Computed values

ordered Hg0.75Cd0.25Te (P-43m), start: HSE06 by GW (G0W0@HSE06) → calculated E_gap 0.4 eV
Mg14Ag13 (100) surface (Pm-3m) by r²SCAN → surface energy per unit area 1.1 J/m^2
Sr5CdNb36O96 (C2) by r²SCAN → magnetic moment per atom 0.0 Bohr magnetons per atom
GaAlO3 (Pna21), (112) surface by r²SCAN+rVV10 → surface energy per unit area 1.8 J/m^2
CeMg2Ni9 (R-3m) by r²SCAN → formation enthalpy -0.2 eV atom⁻¹
ScTe3 (P2_1/m) by r²SCAN+rVV10 → formation enthalpy -0.8 eV atom⁻¹
K2MnSe2 (Ibam) by r²SCAN → density ρ 3.22 g/cc, energy relative to the most stable decomposition products -39 meV per atom, E_coh 3.30 eV atom⁻¹
ordered In0.5GaAl0.5O3 (C2/c) by r²SCAN, of the electrons alone, at long wavelengths → birefringence δ 0.047, real part of the refractive index 1.913
AcTaO4 (Cmc2_1) by HSE → magnetic moment per atom 0.0 Bohr magnetons per atom
Hf2V3Co (P6_3/mmc) by r²SCAN → shear modulus of elasticity 60 GPa, modulus of elasticity 160 GPa
LaB6 (Pm-3m) by r²SCAN+rVV10 → formation enthalpy -0.6 eV atom⁻¹; vs expt.: formation enthalpy -400 kJ/mol (cubic hexaboride)
CuCd2GaSe4 (I-42m) by HSE → magnetic moment per atom 0.0 Bohr magnetons per atom